DFT results

## AlPO$_4$ (aluminum orthophosphate) in I$\bar{4}$, -2.25% (001) biaxial strain
optB88-vdW results
electron effective mass m*: 0.55 m0

## WSe$_3$ (tungsten triselenide) in P6/mmm
PBE results
D(E) averaged from about 0.4 eV below to about 0.4 eV above E$_F$: 0.702 states/eV per atom

## BaAg2TiSe4 in I222, +1% biaxial strain in the (001) plane
PET-MAD-S 1.6 (machine-learned potential) results
strain-induced change in total energy: 1.091 meV/atom
mean in-plane stress σ$_∥$ (positive = tensile): 0.645 GPa

## Al$_3$AsP$_2$ in Imm2
PBE+D3(BJ) results
computed min. direct gap: 1.565 eV

## Y2Sc2InN5 in R3m, +0.5% biaxial strain in the (0001) plane
PBEsol results
unit-cell parameter a: 3.331 Å
c lattice constant: 39.92 Å
ρ: 5.878 g/cm^3
average nearest-neighbor distance ⟨d$_{NN}$⟩: 2.319 Å
shortest N nearest-neighbour distance: 2.259 Å
distance from nitrogen to the furthest atom in its first coordination sphere: 2.405 Å

## LaOPZn in P4/nmm, (100) in-plane biaxial strain of +1%, no out-of-plane cell relaxation
r2SCAN results
computed min. direct gap: 0.917 eV
lab value: unstrained LaOPZn (P4/nmm): band gap = 1.5 eV (approximate)

## S$_9$SeSn$_4$V in P3m1, +1.2% (0001) biaxial strain
PBE+D3(BJ) results
out-of-plane strain ε$_⊥$ for the (0001) orientation: -1.264 %

## WMoS2Se2 in Pm, +3% biaxial strain in the (001) plane
PBE+D3(BJ) results
m$_h$* (harmonic average over directions): 0.638 m0
strain-induced change in total energy: 24.61 meV/atom
mean in-plane stress σ$_∥$ (positive = tensile): 6.912 GPa

## As$_2$Ba$_2$Ca in Cmc2$_1$
PBEsol results
m$_h$* (harmonic average over directions): 0.455 m0

## KNbO$_6$SrZr in P4/nmm
PBEsol results
remark: doubtful
m$_h$* (harmonic average over directions): 1.575 m0

## HgS$_2$Sc$_2$Te$_2$ in R3m
PBE+D3(BJ) results
remark: doubtful: the gap is so narrow that the bands may be inverted
m$_h$* (harmonic average over directions): 0.289 m0

## Ge$_3$Hf$_3$N$_8$ in R3
PET-OMat-S (machine-learned potential) results
formation energy: -0.72 eV/atom